Simulation summary

product complex of the gas-phase reaction Zr(N(CH3)2)4 + C6H5OH → Zr(OC6H5)(N(CH3)2)3 + HN(CH3)2, singlet; second reactant: a molecular model of a phenolic hydroxyl; surface modeled: an oxidised carbon mask, or a resist | PW6B95-D3(BJ)//ωB97X-D3(BJ) (remark: not checked against measurements) | relative enthalpy at 298 K (vs. separated reactants) -148.9 kJ/mol
intermediate species in the vapor-phase ligand exchange of SnCl$_2$ with Al(C$_2$H$_5$)$_3$ producing Sn(C$_2$H$_5$)Cl and Al(C$_2$H$_5$)$_2$Cl, spin multiplicity 1, containing both the breaking and the forming bonds | r2SCAN-D4//ωB97X-D3(BJ) (remark: not checked against measurements) | relative enthalpy at 298 K (vs. separated reactants) -96.6 kJ/mol
reactant complex of the gas-phase ligand exchange Sc(Me-amd)Cp2 + AlH3 → ScH(Me-amd)Cp + AlH2Cp, singlet; Me-amd: N,N'-dimethylacetamidinate | ωB97M-V//ωB97X-D3(BJ) (remark: not checked against measurements) | relative enthalpy at 298 K (vs. separated reactants) -152.3 kJ/mol
gas-phase TaF$_5$···SiCl(CH$_3$)$_3$ adduct formed prior to ligand exchange to TaClF$_4$ and SiF(CH$_3$)$_3$, singlet spin state | ωB97M-V//ωB97X-D3(BJ) (remark: not checked against measurements) | relative enthalpy at 298 K (vs. separated reactants) -52.4 kJ/mol
product complex of the gas-phase abstraction Ru(CH2CHCHCH2)(PhEt) + O → Ru(cyclo[C(CHCH3)CHCHCHCHCH])(CH2CHCHCH2) + OH, triplet; PhEt: ethylbenzene | PW6B95-D3(BJ)//ωB97X-D3(BJ) (remark: not checked against measurements) | relative enthalpy at 298 K (vs. separated reactants) -250.0 kJ/mol
encounter complex of NbCl$_5$ and SiHCl preceding the gas-phase insertion that yields Nb(SiHCl$_2$)Cl$_4$, singlet spin state | PBE0-D3(BJ)//ωB97X-D3(BJ) (remark: not checked against measurements) | relative enthalpy at 298 K (vs. separated reactants) -113.9 kJ/mol
post-reactive complex for YCl$_3$ + AlI$_3$ → YCl$_2$I + AlClI$_2$ (ligand exchange, gas phase), singlet spin state | ωB97M-V//ωB97X-D3(BJ) (remark: not checked against measurements) | relative enthalpy at 298 K (vs. separated reactants) -165.0 kJ/mol
reactant complex of the gas-phase abstraction Cu(iPr-amd) + O → Cu(CH3CH(CH3)NC(CH2)NCH(CH3)CH3) + OH, triplet; iPr-amd: N,N'-diisopropylacetamidinate | ωB97M-V//ωB97X-D3(BJ) (remark: not checked against measurements) | relative enthalpy at 298 K (vs. separated reactants) -250.1 kJ/mol
complex between the products HfH$_3$I and HI of the gas-phase HfH$_2$I$_2$ + H$_2$ protolysis, singlet spin state | PBE0-D3(BJ)//ωB97X-D3(BJ) (remark: not checked against measurements) | relative enthalpy at 298 K (vs. separated reactants) 153.4 kJ/mol
gas-phase Sn(CH$_3$)Cl···Al(CH$_3$)$_3$ adduct formed prior to ligand exchange to Sn(CH$_3$)$_2$ and Al(CH$_3$)$_2$Cl, singlet spin state | r2SCAN-D4//ωB97X-D3(BJ) (remark: not checked against measurements) | relative enthalpy at 298 K (vs. separated reactants) -50.1 kJ/mol
product complex of the gas-phase protolysis Ti(N(CH3)2)2Cl2 + CH3OH → Ti(N(CH3)2)(CH3O)Cl2 + HN(CH3)2, singlet spin state | PW6B95-D3(BJ)//ωB97X-D3(BJ) (remark: not checked against measurements) | relative enthalpy at 298 K (vs. separated reactants) -112.0 kJ/mol
an intermediate of the gas-phase insertion YCl3 + SiF2 → Y(SiClF2)Cl2, singlet, with both the old and the new bonds, off the path | ωB97M-V//ωB97X-D3(BJ) (remark: not checked against measurements) | relative enthalpy at 298 K (vs. separated reactants) -115.6 kJ/mol
an intermediate of the gas-phase ligand exchange NiCl2 + SiH2Cl2 → NiHCl + SiHCl3, triplet, with both the old and the new bonds | ωB97M-V//ωB97X-D3(BJ) (ωB97X-V for some structures) (remark: not checked against measurements) | relative enthalpy at 298 K (vs. separated reactants) 24.5 kJ/mol
reactant complex of the gas-phase silylation Cu(iPr-amd) + SiH2Cl2 → Cu(SiHCl2) + HiPr-amd, singlet; HiPr-amd: N,N'-diisopropylacetamidine, iPr-amd: N,N'-diisopropylacetamidinate | PBE0-D3(BJ)//ωB97X-D3(BJ) (remark: not checked against measurements) | relative enthalpy at 298 K (vs. separated reactants) -100.0 kJ/mol
reactant complex of the gas-phase ligand exchange SiH(CH3)2(N(CH3)2) + AlH3 → SiH2(CH3)(N(CH3)2) + AlH2(CH3), singlet spin state | PBE0-D3(BJ)//ωB97X-D3(BJ) (remark: not checked against measurements) | relative enthalpy at 298 K (vs. separated reactants) -125.1 kJ/mol
complex between the products Rh(NH$_2$)$_3$F$_3$ and HF of the gas-phase Rh(NH$_2$)$_2$F$_4$ + NH$_3$ protolysis, S = 3/2 | PBE0-D3(BJ)//ωB97X-D3(BJ) (remark: not checked against measurements) | relative enthalpy at 298 K (vs. separated reactants) -90.9 kJ/mol